DFT results

[r²SCAN+rVV10] interface between Ga(010) and lithium niobate-type LiNbO3(11−20) (remark: this method failed a lab check: a work of adhesion's change between two substrates): interfacial work of separation = 0.77 J m⁻², work of adhesion (lesser of the work of separation and twice the metal surface energy) = 0.77 J m⁻², θc = 114 degrees
[r²SCAN+rVV10] Fm-3m BaSe(100) on P31c Si3N4(10-10): interfacial work of separation = 1.58 J m⁻², shortest nearest-neighbor distance across the interface = 2.23 angstrom, interface dipole (ID) = -0.94 eV
[r²SCAN+rVV10] Ta2C(0001) on top of Mo2GaC(0001): interfacial work of separation = 6.85 J m⁻², shortest nearest-neighbor distance across the interface = 2.91 angstrom, V_CPD = 0.30 eV
[r²SCAN+rVV10] Li3P(10-11) on top of Sr4P2O(110): interfacial work of separation = 1.26 J m⁻², shortest nearest-neighbor distance across the interface = 2.02 angstrom, interface dipole (ID) = 0.86 eV
[r²SCAN+rVV10] MnS(100) on top of CaWO4(001): interfacial work of separation = 0.94 J m⁻², shortest nearest-neighbor distance across the interface = 2.16 angstrom, interface dipole (ID) = 0.40 eV
[r²SCAN+rVV10] ZrC(100) on top of AlInP2(100) [zincblende (110)] (remark: this method failed a lab check: work of separation): interfacial work of separation = 1.53 J m⁻²
[r²SCAN+rVV10] MnAs(10-10) on top of MgF2(100) (remark: this method failed a lab check: work of separation): interfacial work of separation = 0.17 J m⁻²
[r²SCAN+rVV10] BaSe3(100) on top of InN(0001)A: interfacial work of separation = 1.35 J m⁻², shortest nearest-neighbor distance across the interface = 1.74 angstrom, interface dipole (ID) = 0.40 eV
[r²SCAN+rVV10] Bi2O2Se(112) on top of Ba3P14(011): interfacial work of separation = 0.46 J m⁻², shortest nearest-neighbor distance across the interface = 2.65 angstrom, interface dipole (ID) = -0.01 eV
[r²SCAN+rVV10] Pt(110) on top of VS4(11-1) (remark: this method failed a lab check: work of separation): interfacial work of separation = 1.89 J m⁻²
[r²SCAN+rVV10] Fm-3m NbN(100) on R32 Ni3Se2(10-11): interfacial work of separation = 1.37 J m⁻², shortest nearest-neighbor distance across the interface = 1.94 angstrom, V_CPD = -1.46 eV
[r²SCAN+rVV10] R-3m RbErO2(0001) on Fd-3m ZnGa2O4(111): interfacial work of separation = 0.97 J m⁻², shortest nearest-neighbor distance across the interface = 2.65 angstrom, interface dipole (ID) = -2.82 eV